| formula | space group | case | method | remark | result | experimental value |
|---|---|---|---|---|---|---|
| IrTe6Br3 | R-3c, No. 167 | -0.75% uniaxial strain along [0001] | r2SCAN+rVV10 | - | electron effective mass 0.35 m₀ | - |
| CuTiNS | R-3m | - | PET-OMat-S (machine-learned potential) | - | single-crystal elastic constant C44 51.02 GPa; Voigt-Reuss-Hill Poisson ratio ν_VRH 0.381; longitudinal sound speed in the polycrystalline material 5.801 km s⁻¹; aggregate shear-wave velocity VS 2.548 km s⁻¹; Debye temperature from elastic constants 364.3 K | - |
| hafnium rhodium zinc silicide HfRh4Zn2Si | P4/mmm, No. 123 | - | MACE-MPA-0 (machine-learned potential) | - | lowest zone-center optical phonon frequency (negative if imaginary) 104.2 cm⁻¹ | - |
| Ta4Ni | Fmmm | - | PBEsol | - | atomic volume 16.2 Å^3/atom | - |
| intermetallic AgInGa5 | P4/mmm, No. 123 | - | HSE06 | - | lowest zone-center optical phonon frequency (negative if imaginary) 27.56 cm⁻¹ | - |
| lithium titanium bromide Li2TiBr6 | P-31m, No. 162 | - | rev-vdW-DF2 | - | lowest zone-center optical phonon frequency (negative if imaginary) 59.95 cm⁻¹ | - |
| intermetallic Co8Ru | I4/mmm, No. 139 | - | PBEsol | - | bulk elastic modulus 220 GPa | - |
| CuAu-ordered copper aluminum disulfide | - | - | r2SCAN | - | length of lattice vector a 3.706 angstrom; c 5.323 angstrom; ρ_calc 3.512 g/cm^3; mean distance to the closest neighbouring atom 2.276 angstrom | CuAlS2 (I-42d): density = 3.45 g/cm³ |
| inverse Heusler CuMn2Si | - | - | SevenNet-l3i5 (machine-learned potential) | - | atomic volume 11.4 Å^3/atom | - |
| Bi3Ca3As2PS3 | Cm, No. 8 | - | PET-MAD-S 1.6 (machine-learned potential) | without LO-TO splitting | top zone-centre optical mode 253 cm⁻¹ | - |
| intermetallic Nb3Ru4Al | R-3m, No. 166 | on the lattice of Nb3Ru4In | PBEsol | - | mean distance to the closest neighbouring atom 2.685 angstrom; average of the 14 shortest interatomic distances from the Al site 2.887 angstrom | - |
| GeC (germanium carbide) | P-4m2, No. 115 | - | r2SCAN | - | formation energy 1.02 eV/atom | - |
| intermetallic HfMnPtRh | F-43m, No. 216 | - | LAK | - | N(E) within ~0.2 eV of EF 0.614 states/eV per atom; Fermi-surface average of vF 5.117 10⁵ m/s; spin polarization near EF -17.94 %; largest single-site spin moment (m_max) 4.173 Bohr magnetons | - |
| Ga2CuAgTe3Se | Pc, No. 7 | - | r2SCAN0 | doubtful: it includes the strain energy of another functional's geometry | energy relative to the P1 ordering with 67% unlike pairs 37.68 meV atom⁻¹ | - |
| gold vanadium fluoride AuVF6 | R-3, No. 148 | +1% uniaxial strain along [0001] | HSE06 | - | length of lattice vector a 5.452 angstrom; c 15.11 angstrom; ρ_calc 4.634 g/cm^3; mean distance to the closest neighbouring atom 1.870 angstrom; shortest Au nearest-neighbour distance 2.483 angstrom; largest Au–ligand distance in the first coordination shell 2.483 angstrom | - |
| intermetallic CoPd5 | R32, No. 155 | at 12 GPa | BLYP | - | N(E) within ~0.2 eV of EF 1.245 states/eV per atom; spin polarization near EF -65.90 %; largest single-site spin moment (m_max) 2.113 Bohr magnetons | - |
| Sn2ZrSe3S3 | R3, No. 146 | - | RPA@r2SCAN | - | formation energy -0.83 eV/atom | - |
| rubidium thallium arsenide Rb2TlAs | Amm2, No. 38 | - | PBEsol | - | Debye temperature from elastic constants 118.3 K | - |
| strontium magnesium copper arsenide SrMgCu2As2 | P-3m1, No. 164 | - | rMS-RPBEl | - | formation energy -0.59 eV/atom | - |
| chalcopyrite InAuSe2 | - | - | PET-MAD-S 1.6+D3(BJ) (machine-learned potential) | - | atomic volume 27.0 Å^3/atom | - |
| Sr4AsBr5 | C2/m | - | mBEEF | - | formation energy -2.24 eV/atom | - |
| Hf3ScC2Te2 | P3m1, No. 156 | - | r2SCAN | - | atomic volume 17.7 Å^3/atom | - |
| stannite-type copper cadmium tin selenide | - | - | PBE0 | - | calculated electronic band gap 1.21 eV | band gap = 0.96 eV (tetragonal) |
| spinel nickel cobalt sulfide | - | -3% biaxial strain in the (001) plane, other dimensions held | r2SCAN | - | mean distance to the closest neighbouring atom 2.131 angstrom; shortest Ni nearest-neighbour distance 2.104 angstrom; largest Ni–ligand distance in the first coordination shell 2.104 angstrom | - |
| Cu2AlBO4 | I-4 | - | r2SCAN | doubtful | directionally averaged hole effective mass (harmonic mean) 4.977 m₀ | - |
| Ca3Ni7SiGe | R3m | - | r2SCAN | - | atomic volume 14.8 Å^3/atom | - |
| Pt5InGe | P4/mmm | -0.75% biaxial strain in the (001) plane | HSE06 | - | calculated electronic band gap 0.00 eV | - |
| AuInS2 | P42/m | - | LDA | doubtful: it relaxed to a cell whose proportions differ from the given one's by over 8% | lowest zone-center optical phonon frequency (negative if imaginary) 38.35 cm⁻¹ | - |
| intermetallic IrMn | P4/mmm, No. 123 | +2.4% shear strain between [110] and [001] | HSE06 | doubtful: the result may have an error that comes from the set-up or the analysis | largest single-site spin moment (m_max) 4.210 Bohr magnetons | - |
| ordered CdS0.75Te0.125Se0.125 | Pm, No. 6 | - | B3LYP | - | calculated smallest direct gap 2.138 eV; median optical excitation energy 6.633 eV | - |
| intermetallic Ag2CuIn2 | I4/mmm, No. 139 | - | r2SCAN | - | atomic volume 19.0 Å^3/atom | - |
| calcium iron silicide CaFe2Si2 | I4/mmm, No. 139 | -2% uniaxial strain along [001] | r2SCAN | doubtful | atomic volume 15.5 Å^3/atom | - |